Simulation summary

| Crystal | Space group | Method | Electron effective mass [m_e] |
|---|---|---|---|
| TiC5H5Cl3 | P21/m | r2SCAN+rVV10 | 18.00 |
| BaPdCr2O8 | #147 | r²SCAN | 6.10 |